Calculated properties

Co$_3$ZrHf$_2$ (P4/mmm, no. 123), Ni$_\text{Co}$ (14-fold site), 1-in-12 replacement / r²SCAN / DOS near E$_F$ (about ±0.4 eV) 0.556 states/eV per atom / spin polarization around the Fermi energy 43.97 % / net spin magnetic moment per cell 10.36 μB / largest atomic spin magnetic moment 1.464 μB
LiCsI$_2$ (P4/nmm, no. 129), (100)-oriented surface, 11.0 Å thick film / HSE / valence band maximum below the vacuum level 6.46 eV
Nb$_{10}$Si$_7$ (P-31m, no. 162), Zn$_\text{Si}$ (6-fold site), 1-in-14 replacement / r2SCAN+SOC / substitution energy E$_{sub}$ 1.39 eV
Al$_8$Ga$_3$La$_3$ (Immm, no. 71), Sn$_\text{Ga}$ (10-fold site), 1-in-9 replacement / HSE / substitution energy E$_{sub}$ 0.45 eV
FeMn$_2$Ge (F-43m, no. 216), (110)-oriented surface, 4.0 Å thick film / GGA-PBEsol / work function φ 4.34 eV
WNi2 (Immm), neutral Ni vacancy, 27-atom cell / r²SCAN / DOS near E$_F$ (about ±0.4 eV) 0.604 states/eV per atom
Sc$_2$MgN (P6$_3$/mmc, no. 194) / PET-OMat-S (machine-learned potential) / formation energy per atom -0.99 eV/atom
Co$_2$NiTe$_4$ (I4$_1$/amd, no. 141), neutral Co$_\text{Ni}$, 28-atom cell, chemical potentials of the pure elements / optB86b-vdW (remark: doubtful: it includes the strain energy of another functional's geometry) / E$_{form}$ 0.52 eV
TaNb4Mn5 (P4/mmm), (110) surface, 8.6 Å film / r²SCAN / work function φ 4.59 eV
MoK$_2$O$_3$S (P-1, no. 2) / HSE / calculated maximum bandgap in the neighbourhood of the Fermi energy 4.167 eV / calculated ε(lowest unoccupied) − ε(highest occupied) 4.167 eV
Zn$_7$S$_2$Te$_5$ (R3m, no. 160) / BEEF-vdW / calculated maximum bandgap in the neighbourhood of the Fermi energy 0.440 eV / calculated ε(lowest unoccupied) − ε(highest occupied) 0.440 eV
Sr3Cr2O8 (C2) / HSE / largest atomic spin magnetic moment 0.831 μB
RhScGe (Pnma, no. 62), (010)-oriented surface, 8.2 Å thick film / r²SCAN / mean nearest-neighbour (NN) spacing 2.508 Å / z$_{max}$ − z$_{min}$ of the slab's atomic positions 6.710 Å / shortest interatomic distance 2.395 Å
EuCd₂Sb₂ (P-3m1), (0001)-oriented surface, 14.9 Å film / LDA (remark: doubtful: it includes the strain energy of another functional's geometry) / surface formation energy 0.48 J/m2
Pt$_2$Rh (I4$_1$/amd, no. 141), (101)-oriented surface, 7.6 Å thick film / HSE / DOS near E$_F$ (about ±0.2 eV) 1.046 states/eV per atom
Zr3SiN (Cmcm), (100) surface, 5.1 Å film / LDA / DOS near E$_F$ (about ±0.2 eV) 0.799 states/eV per atom